DFT results

According to r²SCAN, a freestanding sheet of TiSn$_{2}$S$_{3}$Se$_{3}$ (uniaxially strained by +1% along a shortest lattice vector) has a calculated minimum direct band gap of 0.869 eV.
At the HSE level, hexagonal SnMoS$_{2}$Se$_{2}$ (space group P$\bar{6}$m2, hexagonal) (remark: doubtful: the step to a band edge, which was taken from another method's bands, may not hold here) shows a calculated minimum direct band gap of 1.500 eV.
At the PBE0@PBE level, 6H-SiC (space group P63mc) (-2.4% biaxial strain in the (11-20) plane) shows a calculated minimum direct band gap of 4.806 eV. In the lab, unstrained SiC (cubic, F-43m) shows a smallest direct gap of 6.0 eV (300 K).
According to HSE06@PBE, hexagonal KZnP (space group P6$_{3}$/mmc, hexagonal) has a calculated minimum direct band gap of 1.673 eV.
According to GGA-PBE, Zn4WO7 (space group F-43m) has a calculated minimum direct band gap of 2.872 eV.
At the revPBE level, orthorhombic RbOH (space group Cmcm, orthorhombic) shows a calculated minimum direct band gap of 2.817 eV.
At the PBE+D3(BJ) level, Al3GaAs4 (space group P-43m) shows a calculated minimum direct band gap of 1.293 eV. Experiment gives Ga0.25Al0.75As (alloy, F-43m) a smallest direct gap of 2.42 eV (300 K, Schottky barrier photoresponse).
At the r²SCAN+rVV10 level, GeBiSbTe4 (space group R-3m) shows a calculated minimum direct band gap of 0.555 eV. In experiments on it, the band gap is 0.2 eV (trigonal).
According to GGA-PBE, monoclinic GeSi$_{2}$N$_{4}$ (space group Pm, monoclinic) (at a pressure of 4.5 GPa) has a calculated minimum direct band gap of 4.077 eV.
At the GW (G0W0 from PBE) level, BaSrZr2O6 (space group P4/mmm) shows a calculated minimum direct band gap of 4.814 eV.
At the revTPSS level, tetragonal LiAgSe (space group P4/nmm, tetragonal) (ε$_{biax}$ = +2% in the (001) plane, all other strains zero) shows a calculated minimum direct band gap of 0.788 eV.
At the GW (G0W0 from PBE) level, orthorhombic GeSiO$_{4}$ (space group Cmmm, orthorhombic) (ε$_{biax}$ = +1.5% in the (001) plane) shows a calculated minimum direct band gap of 5.311 eV.